Computed values

With r2SCAN on HSE06 geometries, we obtain for a Ga-on-Zn antisite defect complexed with an In vacancy in monoclinic indium gallium zinc oxide [P2/m, No. 10] (Ga and Zn ordered in rows, charge -1, spin 1/2, on the In site with 6 O at a mean 2.19 Å, about Cs symmetry, nucleus: Ga with 5 O at 1.87 to 2.17 Å, 3.7 Å from the atom with the most spin, mean of 2 alike) a ⁶⁹Ga quadrupole coupling constant of 9.00 MHz and a spin-up minus spin-down electron count in the atom's Voronoi cell of -0.001 electrons.